DFT results

ordered Ba4AuPTe0.5Se0.5S [Pm] | PET-OMAD-S (machine-learned potential) | polycrystalline transverse sound velocity 1.839 km s⁻¹ | θD from the mean sound velocity 186.1 K
BaSrCuAsO [Pm] | MACE-MPA-0 (machine-learned potential) | polycrystalline transverse sound velocity 2.324 km s⁻¹ | θD from the mean sound velocity 270.1 K
Mg2Zn4GeO8 [I4/mmm] | rigid-ion Morse (force field) | polycrystalline transverse sound velocity 3.975 km s⁻¹ | θD from the mean sound velocity 613.4 K
SnGe4C [Cm] | DFT-PBEsol | polycrystalline transverse sound velocity 2.925 km s⁻¹ | θD from the mean sound velocity 354.6 K
Ti2Co3Ir2Pt [C2/m] | MACE-MPA-0 (machine-learned potential) | polycrystalline transverse sound velocity 3.052 km s⁻¹ | θD from the mean sound velocity 425.2 K
ordered Cd0.4Hg0.4Zn0.2Se0.4S0.6 [Cm] | MACE-MPA-0 (machine-learned potential) | polycrystalline transverse sound velocity 1.615 km s⁻¹ | θD from the mean sound velocity 180.9 K
ordered Ba0.5Sr0.5AlNbO5 [C2] | SevenNet-0 (machine-learned potential) | polycrystalline transverse sound velocity 3.257 km s⁻¹ | θD from the mean sound velocity 447.6 K
CsLiCd3O4 [Cm] | DFT-PBEsol | polycrystalline transverse sound velocity 2.047 km s⁻¹ | θD from the mean sound velocity 273.1 K
Pd3Pt2Ag3 [Amm2] | PET-OMAD-S (machine-learned potential) | polycrystalline transverse sound velocity 1.992 km s⁻¹ | θD from the mean sound velocity 268.6 K
CoPt2Cu2 [R-3m] | DFT (r2SCAN) | polycrystalline transverse sound velocity 2.384 km s⁻¹ | θD from the mean sound velocity 336.3 K
Sr2Pb4TeSe5 [C2/m] | MACE-MPA-0 (machine-learned potential) | polycrystalline transverse sound velocity 1.852 km s⁻¹ | θD from the mean sound velocity 193.9 K
TaRhCu2Ni2 [Imm2] | MACE-MPA-0 (machine-learned potential) | polycrystalline transverse sound velocity 2.799 km s⁻¹ | θD from the mean sound velocity 400.6 K
Sr8Te3SeH8 [C2/m] | PET-OMat-S (machine-learned potential) | polycrystalline transverse sound velocity 2.047 km s⁻¹ | θD from the mean sound velocity 241.3 K
Ta5VSi2 [P-4m2] | DFT-PBEsol | polycrystalline transverse sound velocity 2.470 km s⁻¹ | θD from the mean sound velocity 328.9 K
ordered Cd0.2Hg0.8Se0.2S0.8 [P1] | Stillinger-Weber (force field) | polycrystalline transverse sound velocity 1.883 km s⁻¹ | θD from the mean sound velocity 213.0 K
CuAgZnSiS2Te2 [C2] | SevenNet-0 (machine-learned potential) | polycrystalline transverse sound velocity 1.628 km s⁻¹ | θD from the mean sound velocity 189.1 K